Computed values

- Ag2 Bi1 In1 S4 (space group P2/c, no. 13): r2SCAN meta-GGA volume 21.2 Å³ per atom
- Ge1 Hf1 O5 Pb1 (space group P-1, no. 2): HSE06 hybrid DFT calculated band gap 4.55 eV
- Ga1 N2 Nb1 (space group P63/mmc, no. 194): DFT (PBEsol) shear modulus 176 GPa, Young's modulus 437 GPa
- (001) Ag1 Nb3 surface (space group Cmmm, no. 65): r2SCAN meta-GGA surface energy 1.54 J/m²